Crystal  Symmetry  System  Theory  Remark  Direct nonradiative multiphonon electron capture cross section at T = 300 K, initial charge state +2 [cm²]
rutile TiO2  P42/mnm  Os on Ti's site, net spin 2 μB at charge +2 and 3 μB at charge +1  r2SCAN + one-dimensional multiphonon theory with HSE06 coupling  depends on the cell's size; other routes probably dominate; depends on where the coupling is taken; such values missed their lab check badly, and real capture can be far faster  7.5e-20